{"formula": "clean (111) facet of Cu", "case": "reaction MoO2(acac)2 → MoO2(acac)* + acac* (MoO2(acac)2 = bis(acetylacetonato)dioxomolybdenum), A = 1.48 nm² per cell", "xc": "r2SCAN+rVV10", "remark": "not checked against measurements", "reaction energy (from the separated reactants to the adsorbed products, with the surface annealed) [eV]": -1.71}
{"formula": "amorphous SiO2 surface bearing 4.1 OH groups per nm²", "case": "reaction O-[C5H10F3Si]* + Ru(EtCp)2 → O-Ru(EtCp)* + [C5H10F3Si]EtCp (Ru(EtCp)2 = bis(ethylcyclopentadienyl)ruthenium) at a full inhibitor layer of (dimethylamino)dimethyl(3,3,3-trifluoropropyl)silane (bound by SiMe2(C2H4CF3)(NMe2) + H* → SiC5H10F3* + C2H7N; 2.1 per nm²), A = 1.45 nm² per cell", "xc": "r2SCAN+rVV10", "remark": "not checked against measurements; one patch of a glass that a learned potential made; the slab has a lower form", "reaction energy (from the separated reactants to the adsorbed products) [eV]": 2.45, "reaction energy (from the separated reactants to the separated products) [eV]": 3.79}
{"formula": "TiN(111) terminated by a full O overlayer where the next N plane would sit, with one H per three O", "case": "reaction Ru(C6H6)(chd) → C12H13Ru* + H* (by C-H scission; Ru(C6H6)(chd) = (benzene)(1,3-cyclohexadiene)ruthenium), A = 0.93 nm² per cell", "xc": "r2SCAN+rVV10", "remark": "not checked against measurements; other bonds change too", "reaction energy (from the separated reactants to the adsorbed products) [eV]": 1.11}
{"formula": "amorphous HfO2 with 6.7 OH per nm²", "case": "reaction C2H6ClOSi* + H* → C2H7ClOSi at a full inhibitor layer of dichlorodimethylsilane (bound by SiMe2Cl2 + H* → SiC2H6Cl* + HCl; 3.3 per nm²), 1.19 nm² cell", "xc": "HSE06-D3(BJ)//r2SCAN+rVV10", "remark": "r2SCAN+rVV10 missed its lab check on layers' densities and losses; one patch of a glass that a learned potential made", "reaction energy (to the adsorbed products) [eV]": 0.61, "reaction energy (to the separated products) [eV]": 1.69, "desorption energy of the gaseous product [eV]": 1.08}
{"formula": "bare W(110)", "case": "reaction Mo(cht)(CO)3 → Mo(cht)(CO)2* + CO* (Mo(cht)(CO)3 = tricarbonyl(cycloheptatriene)molybdenum) at a full inhibitor layer of aniline (bound by aniline → C6H6N* + ½ H2; 2.7 per nm²), 1.48 nm² cell", "xc": "optB88-vdW//r2SCAN+rVV10", "remark": "not checked against measurements", "reaction energy (from the separated reactants to the adsorbed products) [eV]": -1.50}
{"formula": "clean (110) facet of Mo", "case": "reaction [C7H5O2]* + MoO2Cl2 → Cl* + [C7H5O2]MoO2Cl* at a full inhibitor layer of benzoic acid (bound by PhCOOH → C7H5O2* + ½ H2; 2.0 per nm²), A = 1.54 nm² per cell", "xc": "r2SCAN+rVV10", "remark": "not checked against measurements", "reaction energy (from the separated reactants to the adsorbed products) [eV]": -1.12}
{"formula": "clean (0001) facet of Ru", "case": "reaction Hf(NMe2)4 → C8H23HfN4* + H* (by C-H scission; Hf(NMe2)4 = tetrakis(dimethylamido)hafnium) at a full inhibitor layer of diethyl disulfide (bound by Et2S2 → 2 C2H5S*; 2.5 per nm²), less one molecule per cell,, A = 1.57 nm² per cell", "xc": "optB88-vdW//r2SCAN+rVV10", "remark": "not checked against measurements; no path to this product was searched", "reaction energy (from the separated reactants to the adsorbed products) [eV]": -1.34}